Simulation summary

| compound | space group | system | theory | result |
|---|---|---|---|---|
| Ni<sub>3</sub>V<sub>2</sub>O<sub>8</sub> | No. 64 | Au on the Ni site (Au<sub>Ni</sub>) (site 2 of 2), site fraction 1/6 | r²SCAN | lattice constant a 5.915 Å; lattice constant b 11.51 Å; lattice constant c 8.409 Å; mean distance from the doped site to its 6 nearest neighbours 2.257 Å; change in volume per atom 4.501 % |
| ScBr<sub>3</sub> | - | nanosheet | HSE | electron affinity 3.62 eV |
| NiGeO3 | R-3 | - | r²SCAN+rVV10 | calculated band gap 2.68 eV |
| Mg<sub>2</sub>AgAlS<sub>4</sub> | No. 121 | (100) surface plane, t<sub>film</sub> = 5.7 Å | GGA-PBEsol | surface energy 0.87 J/m2 |